Calculated properties

| Formula | Space group | System | Method | Remark | Result |
|---|---|---|---|---|---|
| ZrNi2Si2 | I4/mmm | - | DFT (r2SCAN) | without LO-TO splitting | top zone-centre optical mode 493 cm⁻¹ |
| Ti2Ag5Au | Cmmm | - | DFT (r2SCAN) | doubtful: the cell and its end members may not have kept one structure | enthalpy of mixing ΔH_mix from the I4/mmm end members TiAu3 and TiAg3 -17.39 meV atom⁻¹ |
| Ge3N4 | I-43d | - | DFT-PBEsol | - | mean atomic volume 11.3 A^3/atom |
| Na2LiGaF6 | Fm-3m | - | DFT-PBEsol | - | mean atomic volume 11.4 A^3/atom |
| Gd2MnCo2 | Immm | - | DFT (r2SCAN) | not the ground state | computed energy gap 0.00 eV |
| LaHI2 | P63/mmc | - | HSE06+D3(BJ) | doubtful: it includes the strain energy of another functional's geometry | E_f -1.74 eV atom⁻¹ |
| B2PAs | P-4m2 | - | PET-MAD-S 1.6 (machine-learned potential) | - | orientation-averaged phonon thermal conductivity at 300 K 362.1 W/(m·K); κph(300 K) perpendicular to the c axis 388.6 W/(m·K); κL along the c axis at 300 K 309.1 W/(m·K); isotopically pure lattice thermal conductivity κ_pure at 300 K, averaged over x, y and z 381.8 W/(m·K) |
| RbScC2S5O | P1 | - | DFT-PBEsol | doubtful: the cell and its end members may not have kept one structure | enthalpy of mixing ΔH_mix from the R-3 end members RbScC2O6 and RbScC2S6 6.653 meV atom⁻¹ |
| V3Ru | Immm | at the lattice parameters of Nb3Ru | hybrid DFT (HSE06) | - | lowest optical phonon frequency at Γ (imaginary shown as negative) 80.12 cm⁻¹ |
| SrRuIrSi2 | I-4m2 | - | DFT-PBEsol | - | mean atomic volume 17.6 A^3/atom |
| BaSr5Si2O10 | Fmm2 | -2.4% (001) biaxial strain | DFT-PBEsol | - | lowest optical phonon frequency at Γ (imaginary shown as negative) 45.26 cm⁻¹; direction-averaged optical dielectric constant 3.626; isotropically averaged refractive index n(λ → ∞) 1.904 |
| Zr8AgAuIn2 | C2/m | (001)-plane biaxial strain: +3%, cell clamped out of plane | HISS+SOC | doubtful | energy difference ΔE with respect to the unstrained lattice 24.44 meV atom⁻¹ |